Calculated properties

BaPdSi3 (I4mm); OFR2; formation energy from the elements: -0.5 eV/atom
trigonal Zr2C (P-31m); r2SCAN; formation energy from the elements: -0.7 eV/atom